Simulation summary

With r2SCAN on r2SCAN+rVV10 geometries, we obtain for one triplet O2 molecule in Al3O3N (amorphous) (at one cell's bottleneck, centred 1.4 Å from the nearest atom of the undisturbed glass, closest contact O to Al 2.03 Å) (remark: not checked against measurements; a learned potential made the glass; bonds of the glass change; the search can miss sites where the gas takes an electron or reacts; for the intact gas, which may also react with the glass; the gas reacts beyond the saddle; the gas is partly an ion, which semilocal DFT favours; some of the gas's spin passes to the glass) an overall permeation barrier along the optimal minimum-energy path (MEP) through the glass, referenced to the isolated gas species of 4.50 eV.
Calculations on one triplet O2 molecule in HfO2 (amorphous) (at one cell's bottleneck, in a ring of 4 Hf and 4 O atoms, centred 1.73 Å from the nearest atom of the undisturbed glass, closest contact O to O 2.17 Å) with r2SCAN+rVV10 (remark: not checked against measurements; a learned potential made the glass; bonds of the glass change; the search can miss sites where the gas takes an electron or reacts; for the intact gas, which may also react with the glass; the gas is partly an ion, which semilocal DFT favours; some of the gas's spin passes to the glass; a lower path may be missing; the top is approximate, as no saddle converged) yield an overall permeation barrier along the optimal minimum-energy path (MEP) through the glass, referenced to the isolated gas species of 3.19 eV, a migration barrier from the lowest-energy site to the highest saddle point on the most favorable path through the glass of 2.86 eV and a zero-point energy (ZPE) correction to the energy barrier for permeation of 0.05 eV.
With r2SCAN+rVV10, we obtain for one Ne atom in HfAl2O5 (amorphous) (at one cell's bottleneck, in a ring of 4 Al, 1 Hf and 5 O atoms, centred 1.87 Å from the nearest atom of the undisturbed glass, closest contact Ne to O 2.19 Å) (remark: not checked against measurements; a learned potential made the glass; the top is approximate, as no saddle converged) an overall permeation barrier along the optimal minimum-energy path (MEP) through the glass, referenced to the isolated gas species of 1.80 eV, a migration barrier from the lowest-energy site to the highest saddle point on the most favorable path through the glass of 1.15 eV and a zero-point energy (ZPE) correction to the energy barrier for permeation of 0.04 eV.
Calculations on one H2O molecule in GeO2 (amorphous) (at one cell's bottleneck, centred 2.43 Å from the nearest atom of the undisturbed glass, closest contact H to O 1.84 Å) with PBE0-D3(BJ) on r2SCAN+rVV10 geometries (remark: not checked against measurements; a learned potential made the glass; the gas only turns or shifts at the saddle; a lower path may be missing) yield an overall permeation barrier along the optimal minimum-energy path (MEP) through the glass, referenced to the isolated gas species of 0.15 eV and a migration barrier from the lowest-energy site to the highest saddle point on the most favorable path through the glass of 0.68 eV.
With rev-vdW-DF2 on r2SCAN+rVV10 geometries, we obtain for one triplet O2 molecule in Y2O3 (amorphous) (remark: not checked against measurements; a learned potential made the glass; the search can miss sites where the gas takes an electron or reacts; for the intact gas, which may also react with the glass; may be too low, as a cell with no path isn't counted; in some cells the gas reacts beyond the saddle, or the gas is partly an ion, which semilocal DFT favours, or some of the gas's spin passes to the glass, or a lower path may be missing, or the top is approximate, as no saddle converged, or counted from a lower form of the glass, or one of the path's saddles is unconfirmed, so the barrier may be too low, or the barrier is only a lower bound for its path) a 3-cell median of the bottleneck energy on the easiest permeation path through the glass, relative to the permeant in vacuum of 2.38 eV.
Calculations on one H2 molecule in amorphous Hf2Si2O5N2 with r2SCAN on r2SCAN+rVV10 geometries (remark: not checked against measurements; a learned potential made the glass; in some cells what the saddle joins is unconfirmed, or the barrier is only a lower bound for its path) yield a 5-cell median of the bottleneck energy on the easiest permeation path through the glass, relative to the permeant in vacuum of 1.12 eV and an activation energy for diffusion, from the most stable site to the top of the easiest path through the glass (median of 5 cells) of 1.12 eV.
With r2SCAN+rVV10, we obtain for one triplet O2 molecule in Y2Si2O7 (amorphous) (at one cell's bottleneck, centred 1.76 Å from the nearest atom of the undisturbed glass, closest contact O to O 2.29 Å) (remark: not checked against measurements; a learned potential made the glass; the search can miss sites where the gas takes an electron or reacts; what the saddle joins is unconfirmed; the top is approximate, as no saddle converged) an overall permeation barrier along the optimal minimum-energy path (MEP) through the glass, referenced to the isolated gas species of 1.94 eV, a migration barrier from the lowest-energy site to the highest saddle point on the most favorable path through the glass of 1.97 eV and a zero-point energy (ZPE) correction to the energy barrier for permeation of 0.06 eV.
With PBE0-D3(BJ) on r2SCAN+rVV10 geometries, we obtain for one Xe atom in normal-density amorphous SiO2 generated by bond switching (at one cell's bottleneck, in a ring of 7 Si and 7 O atoms, centred 2.25 Å from the nearest atom of the undisturbed glass, closest contact Xe to O 2.77 Å) (remark: not checked against measurements; the glass is a bond-switching model) an overall permeation barrier along the optimal minimum-energy path (MEP) through the glass, referenced to the isolated gas species of 2.48 eV and a migration barrier from the lowest-energy site to the highest saddle point on the most favorable path through the glass of 2.45 eV.
With PBE0-D3(BJ) on r2SCAN+rVV10 geometries, we obtain for one Kr atom in amorphous MgAl2O4 (at one cell's bottleneck, in a ring of 4 Al, 1 Mg and 5 O atoms, centred 1.98 Å from the nearest atom of the undisturbed glass, closest contact Kr to O 2.49 Å) (remark: not checked against measurements; a learned potential made the glass; bonds of the glass change; a lower path may be missing) an overall permeation barrier along the optimal minimum-energy path (MEP) through the glass, referenced to the isolated gas species of 6.68 eV and a migration barrier from the lowest-energy site to the highest saddle point on the most favorable path through the glass of 4.16 eV.
Calculations on one H2O molecule in As2Se3 (amorphous) (at one cell's bottleneck, centred 1.99 Å from the nearest atom of the undisturbed glass, closest contact H to Se 2.32 Å) with r2SCAN on r2SCAN+rVV10 geometries (remark: not checked against measurements; a learned potential made the glass; one of the path's saddles is unconfirmed, so the barrier may be too low; a lower path may be missing) yield an overall permeation barrier along the optimal minimum-energy path (MEP) through the glass, referenced to the isolated gas species of 0.51 eV and a migration barrier from the lowest-energy site to the highest saddle point on the most favorable path through the glass of 0.83 eV.
With rev-vdW-DF2 on r2SCAN+rVV10 geometries, we obtain for one NH3 molecule in hydrogenated silicon-rich silicon nitride (SRN, a-SiN:H, H atomic fraction 13%) represented by Si52N56H16 (at one cell's bottleneck, centred 1.57 Å from the nearest atom of the undisturbed glass, closest contact H to H 1.31 Å) (remark: not checked against measurements; the glass is a bond-switching model; bonds of the glass change; for the intact gas, which may also react with the glass; the gas only turns or shifts at the saddle; a lower path may be missing) an overall permeation barrier along the optimal minimum-energy path (MEP) through the glass, referenced to the isolated gas species of 3.37 eV and a migration barrier from the lowest-energy site to the highest saddle point on the most favorable path through the glass of 4.24 eV.
Calculations on one Kr atom in Ta2O5 (amorphous) (at one cell's bottleneck, in a ring of 6 Ta and 6 O atoms, centred 1.66 Å from the nearest atom of the undisturbed glass, closest contact Kr to O 2.50 Å) with r2SCAN+rVV10 (remark: not checked against measurements; a learned potential made the glass; bonds of the glass change; one of the path's saddles is unconfirmed, so the barrier may be too low) yield an overall permeation barrier along the optimal minimum-energy path (MEP) through the glass, referenced to the isolated gas species of 4.65 eV, a migration barrier from the lowest-energy site to the highest saddle point on the most favorable path through the glass of 3.54 eV and a zero-point energy (ZPE) correction to the energy barrier for permeation of 0.02 eV.
Calculations on one NH3 molecule in GeS2 (amorphous) (at one cell's bottleneck, in a ring of 9 Ge and 9 S atoms, centred 2.21 Å from the nearest atom of the undisturbed glass, closest contact N to Ge 2.17 Å) with r2SCAN+rVV10 (remark: not checked against measurements; a learned potential made the glass; a lower path may be missing; the top is approximate, as no saddle converged) yield an overall permeation barrier along the optimal minimum-energy path (MEP) through the glass, referenced to the isolated gas species of -0.18 eV, a migration barrier from the lowest-energy site to the highest saddle point on the most favorable path through the glass of 1.08 eV and a zero-point energy (ZPE) correction to the energy barrier for permeation of 0.12 eV.
With PBE0-D3(BJ) on r2SCAN+rVV10 geometries, we obtain for one Ne atom in LaAlO3 (amorphous) (at one cell's bottleneck, in a ring of 2 Al, 2 La and 4 O atoms, centred 1.82 Å from the nearest atom of the undisturbed glass, closest contact Ne to O 2.22 Å) (remark: not checked against measurements; a learned potential made the glass) an overall permeation barrier along the optimal minimum-energy path (MEP) through the glass, referenced to the isolated gas species of 1.81 eV and a migration barrier from the lowest-energy site to the highest saddle point on the most favorable path through the glass of 1.57 eV.
Calculations on one H2O molecule in TiSi2O6 (amorphous) (at one cell's bottleneck, in a ring of 3 Ti, 6 Si and 9 O atoms, centred 2.05 Å from the nearest atom of the undisturbed glass, closest contact H to O 1.85 Å) with PBE0-D3(BJ) on r2SCAN+rVV10 geometries (remark: not checked against measurements; a learned potential made the glass; bonds of the glass change; a lower path may be missing) yield an overall permeation barrier along the optimal minimum-energy path (MEP) through the glass, referenced to the isolated gas species of 0.34 eV and a migration barrier from the lowest-energy site to the highest saddle point on the most favorable path through the glass of 1.82 eV.
Calculations on one Ne atom in amorphous Al2SiO5 (at one cell's bottleneck, in a ring of 2 Al, 3 Si and 5 O atoms, centred 1.62 Å from the nearest atom of the undisturbed glass, closest contact Ne to O 2.20 Å) with r2SCAN+rVV10 (remark: not checked against measurements; a learned potential made the glass) yield an overall permeation barrier along the optimal minimum-energy path (MEP) through the glass, referenced to the isolated gas species of 1.63 eV, a migration barrier from the lowest-energy site to the highest saddle point on the most favorable path through the glass of 1.62 eV and a zero-point energy (ZPE) correction to the energy barrier for permeation of 0.04 eV.
With r2SCAN+rVV10, we obtain for one N2 molecule in SnO2 (amorphous) (at one cell's bottleneck, in a ring of 5 Sn and 5 O atoms, centred 1.64 Å from the nearest atom of the undisturbed glass, closest contact N to O 2.26 Å) (remark: not checked against measurements; a learned potential made the glass; bonds of the glass change; for the intact gas, which may also react with the glass) an overall permeation barrier along the optimal minimum-energy path (MEP) through the glass, referenced to the isolated gas species of 4.00 eV, a migration barrier from the lowest-energy site to the highest saddle point on the most favorable path through the glass of 4.06 eV and a zero-point energy (ZPE) correction to the energy barrier for permeation of 0.06 eV.
Calculations on one He atom in CaMgSi2O6 (amorphous) (at one cell's bottleneck, in a ring of 2 Mg, 3 Si and 5 O atoms, centred 1.86 Å from the nearest atom of the undisturbed glass, closest contact He to O 2.12 Å) with PBE0-D3(BJ) on r2SCAN+rVV10 geometries (remark: not checked against measurements; a learned potential made the glass) yield an overall permeation barrier along the optimal minimum-energy path (MEP) through the glass, referenced to the isolated gas species of 1.04 eV and a migration barrier from the lowest-energy site to the highest saddle point on the most favorable path through the glass of 0.94 eV.
Calculations on one triplet O2 molecule in GeSe2 (amorphous) (at one cell's bottleneck, centred 2.06 Å from the nearest atom of the undisturbed glass, closest contact O to Se 2.94 Å) with rev-vdW-DF2 on r2SCAN+rVV10 geometries (remark: not checked against measurements; a learned potential made the glass; the search can miss sites where the gas takes an electron or reacts) yield an overall permeation barrier along the optimal minimum-energy path (MEP) through the glass, referenced to the isolated gas species of 0.47 eV and a migration barrier from the lowest-energy site to the highest saddle point on the most favorable path through the glass of 0.69 eV.
Calculations on one He atom in amorphous SiOₓ with x = 1.75 (modelled as Si40O70) (at one cell's bottleneck, in a ring of 8 Si and 7 O atoms, centred 2.25 Å from the nearest atom of the undisturbed glass, closest contact He to O 2.35 Å) with r2SCAN+rVV10 (remark: not checked against measurements; the glass is a bond-switching model) yield an overall permeation barrier along the optimal minimum-energy path (MEP) through the glass, referenced to the isolated gas species of 0.22 eV, a migration barrier from the lowest-energy site to the highest saddle point on the most favorable path through the glass of 0.26 eV and a zero-point energy (ZPE) correction to the energy barrier for permeation of 0.05 eV.
Calculations on one triplet O2 molecule in TiO2 (amorphous) (at one cell's bottleneck, centred 1.35 Å from the nearest atom of the undisturbed glass, closest contact O to Ti 2.16 Å) with r2SCAN+rVV10 (remark: not checked against measurements; a learned potential made the glass; bonds of the glass change; the search can miss sites where the gas takes an electron or reacts; what the saddle joins is unconfirmed; the gas is partly an ion, which semilocal DFT favours; some of the gas's spin passes to the glass; the barrier is only a lower bound for its path; a lower path may be missing; the top is approximate, as no saddle converged) yield an overall permeation barrier along the optimal minimum-energy path (MEP) through the glass, referenced to the isolated gas species of 3.39 eV, a migration barrier from the lowest-energy site to the highest saddle point on the most favorable path through the glass of 2.89 eV and a zero-point energy (ZPE) correction to the energy barrier for permeation of 0.04 eV.
Calculations on one H2 molecule in Ta3N5 (amorphous) (at one cell's bottleneck, in a ring of 4 Ta and 4 N atoms, centred 1.98 Å from the nearest atom of the undisturbed glass, closest contact H to N 1.89 Å) with rev-vdW-DF2 on r2SCAN+rVV10 geometries (remark: not checked against measurements; a learned potential made the glass; for the intact gas, which may also react with the glass) yield an overall permeation barrier along the optimal minimum-energy path (MEP) through the glass, referenced to the isolated gas species of 2.03 eV and a migration barrier from the lowest-energy site to the highest saddle point on the most favorable path through the glass of 1.88 eV.
With PBE0-D3(BJ) on r2SCAN+rVV10 geometries, we obtain for one Ne atom in MgSiO3 (amorphous) (at one cell's bottleneck, in a ring of 1 Mg, 4 Si and 5 O atoms, centred 1.77 Å from the nearest atom of the undisturbed glass, closest contact Ne to O 2.28 Å) (remark: not checked against measurements; a learned potential made the glass) an overall permeation barrier along the optimal minimum-energy path (MEP) through the glass, referenced to the isolated gas species of 1.92 eV and a migration barrier from the lowest-energy site to the highest saddle point on the most favorable path through the glass of 1.84 eV.
Calculations on one N2 molecule in Zr2Al2O7 (amorphous) (at one cell's bottleneck, in a ring of 1 Al, 3 Zr and 4 O atoms, centred 1.84 Å from the nearest atom of the undisturbed glass, closest contact N to O 2.18 Å) with rev-vdW-DF2 on r2SCAN+rVV10 geometries (remark: not checked against measurements; a learned potential made the glass; bonds of the glass change; for the intact gas, which may also react with the glass; the gas is partly an ion, which semilocal DFT favours; the barrier is only a lower bound for its path; a lower path may be missing) yield an overall permeation barrier along the optimal minimum-energy path (MEP) through the glass, referenced to the isolated gas species of 4.83 eV and a migration barrier from the lowest-energy site to the highest saddle point on the most favorable path through the glass of 3.69 eV.